| formula | space group | method | remark | result |
|---|---|---|---|---|
| Hg2Cd2ZnSe5 | I-4m2 | r²SCAN + SOC | The undoped crystal's own electrons and holes change the coefficient by 10 μV/K or more up to 10¹⁹ per cm³ at 600 K and up to 10²⁰ at 900 K, and the second set's often at heavier doping and lower temperature too. Those values, of which some even have their sign reversed, hang on the gap, and on giving electrons and holes the same relaxation time. r2SCAN usually makes a gap too narrow. HSE06 gives these bands a gap of 0.68 eV | intrinsic Seebeck coefficient at 300 K with DOS scattering -365 μV/K; intrinsic Seebeck coefficient at 600 K with DOS scattering -167 μV/K; intrinsic Seebeck coefficient at 900 K with DOS scattering -111 μV/K |
| HgIn$_{2}$Se$_{4}$ | I$\bar{4}$, No. 82 | r²SCAN + SOC | The undoped crystal's own electrons and holes change the coefficient by 10 μV/K or more up to 10¹⁸ per cm³ at 900 K, and the second set's often at heavier doping and lower temperature too. Those values hang on the gap, and on giving electrons and holes the same relaxation time. r2SCAN usually makes a gap too narrow. HSE06 gives these bands a gap of 1.33 eV | intrinsic Seebeck coefficient at 600 K with DOS scattering -780 μV/K; intrinsic Seebeck coefficient at 900 K with DOS scattering -515 μV/K |